compound; space group; theory; result
Cs2GeCl6; Fm-3m; DFT-LDA; "TDDFT absorption depth at 30.4 nm 150.2 nm; TDDFT absorption depth at 58.4 nm 10.5 nm; 30.4 nm reflectivity calculated with time-dependent DFT 0.38 %; 58.4 nm reflectivity calculated with time-dependent DFT 12.6 %; absorption length ratio L_abs(30.4 nm)/L_abs(58.4 nm) 14.4"
BeHCl; I-4m2; DFT-LDA; "TDDFT absorption depth at 30.4 nm 287.6 nm; TDDFT absorption depth at 58.4 nm 13.8 nm; 30.4 nm reflectivity calculated with time-dependent DFT 0.26 %; 58.4 nm reflectivity calculated with time-dependent DFT 7.2 %; absorption length ratio L_abs(30.4 nm)/L_abs(58.4 nm) 20.9"
RbCl4; I4_1/amd, No. 141; DFT-LDA; "TDDFT absorption depth at 30.4 nm 104.8 nm; TDDFT absorption depth at 58.4 nm 8.7 nm; 30.4 nm reflectivity calculated with time-dependent DFT 0.42 %; 58.4 nm reflectivity calculated with time-dependent DFT 10.7 %; absorption length ratio L_abs(30.4 nm)/L_abs(58.4 nm) 12.0"
MoSi2-type OsAl2; -; DFT-LDA; "TDDFT absorption depth at 30.4 nm 37.8 nm; TDDFT absorption depth at 58.4 nm 16.5 nm; 30.4 nm reflectivity calculated with time-dependent DFT 0.47 %; 58.4 nm reflectivity calculated with time-dependent DFT 17.8 %"
SrPtAl2; Cmcm, No. 63; DFT-LDA; "TDDFT absorption depth at 30.4 nm 28.0 nm; TDDFT absorption depth at 58.4 nm 18.2 nm; 30.4 nm reflectivity calculated with time-dependent DFT 0.55 %; 58.4 nm reflectivity calculated with time-dependent DFT 2.3 %"
ScB2C; R-3m, No. 166; DFT-LDA; "TDDFT absorption depth at 30.4 nm 8.2 nm; TDDFT absorption depth at 58.4 nm 9.8 nm; 30.4 nm reflectivity calculated with time-dependent DFT 4.04 %; 58.4 nm reflectivity calculated with time-dependent DFT 15.5 %"
BHS2; Cc, No. 9; DFT-LDA; "TDDFT absorption depth at 30.4 nm 164.9 nm; TDDFT absorption depth at 58.4 nm 11.3 nm; 30.4 nm reflectivity calculated with time-dependent DFT 0.39 %; 58.4 nm reflectivity calculated with time-dependent DFT 18.1 %; absorption length ratio L_abs(30.4 nm)/L_abs(58.4 nm) 14.6"
Fr2SiCl6; Fm-3m, No. 225; DFT-LDA; "TDDFT absorption depth at 30.4 nm 211.1 nm; TDDFT absorption depth at 58.4 nm 12.8 nm; 30.4 nm reflectivity calculated with time-dependent DFT 0.26 %; 58.4 nm reflectivity calculated with time-dependent DFT 8.9 %; absorption length ratio L_abs(30.4 nm)/L_abs(58.4 nm) 16.4"
CsPCl6; R-3, No. 148; DFT-LDA; "TDDFT absorption depth at 30.4 nm 197.4 nm; TDDFT absorption depth at 58.4 nm 10.0 nm; 30.4 nm reflectivity calculated with time-dependent DFT 0.43 %; 58.4 nm reflectivity calculated with time-dependent DFT 11.6 %; absorption length ratio L_abs(30.4 nm)/L_abs(58.4 nm) 19.8"
Tc3BeAlSi4; Imm2, No. 44; DFT-LDA; "TDDFT absorption depth at 30.4 nm 29.5 nm; TDDFT absorption depth at 58.4 nm 13.4 nm; 30.4 nm reflectivity calculated with time-dependent DFT 0.23 %; 58.4 nm reflectivity calculated with time-dependent DFT 34.2 %"
MgPt5As; P4/mmm, No. 123; DFT-LDA; "TDDFT absorption depth at 30.4 nm 11.7 nm; TDDFT absorption depth at 58.4 nm 6.4 nm; 30.4 nm reflectivity calculated with time-dependent DFT 1.68 %; 58.4 nm reflectivity calculated with time-dependent DFT 17.4 %"
PbCl6; P4/mmm, No. 123; DFT-LDA; "TDDFT absorption depth at 30.4 nm 55.3 nm; TDDFT absorption depth at 58.4 nm 10.3 nm; 30.4 nm reflectivity calculated with time-dependent DFT 0.23 %; 58.4 nm reflectivity calculated with time-dependent DFT 7.4 %; absorption length ratio L_abs(30.4 nm)/L_abs(58.4 nm) 5.4"
D1a WNi4; -; DFT-LDA; "TDDFT absorption depth at 30.4 nm 11.5 nm; TDDFT absorption depth at 58.4 nm 7.0 nm; 30.4 nm reflectivity calculated with time-dependent DFT 1.19 %; 58.4 nm reflectivity calculated with time-dependent DFT 10.7 %"
RhIrSi2; P2_1/m, No. 11; DFT-LDA; "TDDFT absorption depth at 30.4 nm 17.5 nm; TDDFT absorption depth at 58.4 nm 8.5 nm; 30.4 nm reflectivity calculated with time-dependent DFT 1.08 %; 58.4 nm reflectivity calculated with time-dependent DFT 24.7 %"
Cs2UCl6; P-3m1; DFT-LDA; "TDDFT absorption depth at 30.4 nm 69.1 nm; TDDFT absorption depth at 58.4 nm 12.1 nm; 30.4 nm reflectivity calculated with time-dependent DFT 0.46 %; 58.4 nm reflectivity calculated with time-dependent DFT 9.1 %; absorption length ratio L_abs(30.4 nm)/L_abs(58.4 nm) 5.7"
Ta2TcRu; Fm-3m, No. 225; DFT-LDA; "TDDFT absorption depth at 30.4 nm 6.7 nm; TDDFT absorption depth at 58.4 nm 6.3 nm; 30.4 nm reflectivity calculated with time-dependent DFT 3.05 %; 58.4 nm reflectivity calculated with time-dependent DFT 31.5 %"
MoB; I41/amd; DFT-LDA; "TDDFT absorption depth at 30.4 nm 8.9 nm; TDDFT absorption depth at 58.4 nm 6.1 nm; 30.4 nm reflectivity calculated with time-dependent DFT 2.16 %; 58.4 nm reflectivity calculated with time-dependent DFT 35.4 %"
OsAl; Pm-3m, No. 221; DFT-LDA; "TDDFT absorption depth at 30.4 nm 34.0 nm; TDDFT absorption depth at 58.4 nm 7.5 nm; 30.4 nm reflectivity calculated with time-dependent DFT 0.66 %; 58.4 nm reflectivity calculated with time-dependent DFT 32.9 %"
LiAlCl4; I4_1/a, No. 88; DFT-LDA; "TDDFT absorption depth at 30.4 nm 447.1 nm; TDDFT absorption depth at 58.4 nm 12.6 nm; 30.4 nm reflectivity calculated with time-dependent DFT 0.25 %; 58.4 nm reflectivity calculated with time-dependent DFT 7.9 %; absorption length ratio L_abs(30.4 nm)/L_abs(58.4 nm) 35.5"
BPS4; I222, No. 23; DFT-LDA; "TDDFT absorption depth at 30.4 nm 235.6 nm; TDDFT absorption depth at 58.4 nm 15.1 nm; 30.4 nm reflectivity calculated with time-dependent DFT 0.27 %; 58.4 nm reflectivity calculated with time-dependent DFT 11.6 %; absorption length ratio L_abs(30.4 nm)/L_abs(58.4 nm) 15.6"
TaOs4; I4/m, No. 87; DFT-LDA; "TDDFT absorption depth at 30.4 nm 11.6 nm; TDDFT absorption depth at 58.4 nm 3.9 nm; 30.4 nm reflectivity calculated with time-dependent DFT 1.75 %; 58.4 nm reflectivity calculated with time-dependent DFT 42.5 %"
Os2Pt; R-3m, No. 166; DFT (r2SCAN); "TDDFT absorption depth at 30.4 nm 14.7 nm; TDDFT absorption depth at 58.4 nm 3.5 nm; 30.4 nm reflectivity calculated with time-dependent DFT 2.15 %; 58.4 nm reflectivity calculated with time-dependent DFT 36.7 %"
Zr4C3H; R-3m; DFT-LDA; "TDDFT absorption depth at 30.4 nm 7.9 nm; TDDFT absorption depth at 58.4 nm 14.6 nm; 30.4 nm reflectivity calculated with time-dependent DFT 4.08 %; 58.4 nm reflectivity calculated with time-dependent DFT 8.5 %"
AlHS2; P21; DFT-LDA; "TDDFT absorption depth at 30.4 nm 387.5 nm; TDDFT absorption depth at 58.4 nm 24.2 nm; 30.4 nm reflectivity calculated with time-dependent DFT 0.17 %; 58.4 nm reflectivity calculated with time-dependent DFT 6.2 %; absorption length ratio L_abs(30.4 nm)/L_abs(58.4 nm) 16.0"
chalcopyrite BeCN2; -; DFT (r2SCAN); "TDDFT absorption depth at 30.4 nm 21.1 nm; TDDFT absorption depth at 58.4 nm 4.7 nm; 30.4 nm reflectivity calculated with time-dependent DFT 3.35 %; 58.4 nm reflectivity calculated with time-dependent DFT 32.9 %"
AlB2C; R-3m, No. 166; DFT-LDA; "TDDFT absorption depth at 30.4 nm 44.9 nm; TDDFT absorption depth at 58.4 nm 9.8 nm; 30.4 nm reflectivity calculated with time-dependent DFT 0.83 %; 58.4 nm reflectivity calculated with time-dependent DFT 25.8 %"
cubic EuCl2; -; DFT-LDA; "TDDFT absorption depth at 30.4 nm 37.3 nm; TDDFT absorption depth at 58.4 nm 15.7 nm; 30.4 nm reflectivity calculated with time-dependent DFT 0.70 %; 58.4 nm reflectivity calculated with time-dependent DFT 2.7 %; absorption length ratio L_abs(30.4 nm)/L_abs(58.4 nm) 2.4"
WRuB2; Amm2, No. 38; DFT-LDA; "TDDFT absorption depth at 30.4 nm 15.0 nm; TDDFT absorption depth at 58.4 nm 5.4 nm; 30.4 nm reflectivity calculated with time-dependent DFT 0.93 %; 58.4 nm reflectivity calculated with time-dependent DFT 31.4 %"
AcHS; P4/nmm, No. 129; DFT-LDA; "TDDFT absorption depth at 30.4 nm 74.4 nm; TDDFT absorption depth at 58.4 nm 9.1 nm; 30.4 nm reflectivity calculated with time-dependent DFT 0.52 %; 58.4 nm reflectivity calculated with time-dependent DFT 7.4 %; absorption length ratio L_abs(30.4 nm)/L_abs(58.4 nm) 8.2"
Cs2MgMnBr6; Fm-3m, No. 225; DFT-LDA; "TDDFT absorption depth at 30.4 nm 93.9 nm; TDDFT absorption depth at 58.4 nm 14.6 nm; 30.4 nm reflectivity calculated with time-dependent DFT 0.39 %; 58.4 nm reflectivity calculated with time-dependent DFT 8.0 %; absorption length ratio L_abs(30.4 nm)/L_abs(58.4 nm) 6.4"
Al; Im-3m, No. 229; DFT-LDA; "TDDFT absorption depth at 30.4 nm 378.3 nm; TDDFT absorption depth at 58.4 nm 442.0 nm; 30.4 nm reflectivity calculated with time-dependent DFT 0.14 %; 58.4 nm reflectivity calculated with time-dependent DFT 3.4 %"
LiAlS2; I-42d; DFT (r2SCAN); "TDDFT absorption depth at 30.4 nm 506.1 nm; TDDFT absorption depth at 58.4 nm 26.7 nm; 30.4 nm reflectivity calculated with time-dependent DFT 0.16 %; 58.4 nm reflectivity calculated with time-dependent DFT 6.5 %; absorption length ratio L_abs(30.4 nm)/L_abs(58.4 nm) 18.9"